Simulation summary

According to WC, cubic perovskite HgCsF3 (5 GPa) has an electron band mass of 0.35 m_e.